Computed values

When H2 adsorbed on SiO2 (amorphous, 4.1 OH/nm²) with the adsorbate from O-H* + Ru(PhEt)(Et-chd) → O-Ru(PhEt)(Et-chd·H)* (1.45 nm² cell, gas at 10 Pa) is calculated with transition-state theory on HSE06-D3(BJ)//r²SCAN+rVV10 (remark: not checked against measurements; one patch of a glass that a learned potential made; the precursor's own reaction is doubtful; the slab has a lower form), the log10 of the equilibrium fractional coverage by the intact molecule, ignoring reactions (250 °C) is -7.9.

We ran transition-state theory on optB88-vdW//r²SCAN+rVV10 on MoF6 adsorbed on a full inhibitor layer of trimethoxy(propyl)silane (bound by Si(nPr)(OMe)3 → SiC5H13O2* + CH2O* + ½ H2; 2.0 per nm²), less one molecule per cell, on pristine W(110) (1.48 nm² cell, gas at 10 Pa) (remark: not checked against measurements; the reference layer relaxed to a lower form; with estimated vibrations) and found that its log10 of the equilibrium fractional coverage by the intact molecule, ignoring reactions (400 °C) is 0.0.

We ran transition-state theory on rev-vdW-DF2//r²SCAN+rVV10 on Mo(CO)6 adsorbed on a full inhibitor layer of butylamine (bound by BuNH2 → C4H11N*; 1.7 per nm²) on amorphous Si3N4 with 4.3 NH2 and 4.3 NH per nm² (1.16 nm² cell, gas at 10 Pa) (remark: not checked against measurements; one patch of a glass that a learned potential made; the slab has a lower form; with estimated vibrations) and found that its log10 of the equilibrium fractional coverage by the intact molecule, ignoring reactions (250 °C) is -8.8.